Calculated properties

At the r2SCAN level, cubic dilithium tetrachlorozincate (Li2ZnCl4) in Fd-3m shows an E_form of -1.78 eV per atom. At the vdW-DF3-opt2 level, Cs6Pt7Ge7 in P-6 shows a density of 7.24 g/cm³, an energy above the convex hull of competing phases of 141 meV per atom and a D(EF) of 0.48 per eV per atom.